Simulation summary

ZnTe, P$_{\mathrm{Te}}$-H$_{\mathrm{i}}$ pair, charge 0, C3v symmetry, atom: the defect's H, with 1 P as neighbours; r2SCAN (remark: the defect has a further local mode, which wasn't calculated); on-site force constant along the stiffest axis (all other atoms fixed): 17.9 eV/Å²; on-site force constant along the intermediate principal axis (all other atoms fixed): 0.96 eV/Å²; smallest eigenvalue of the on-site force-constant matrix with all other atoms held fixed: 0.95 eV/Å²; ΔZPE (H − D, harmonic approximation): 57 meV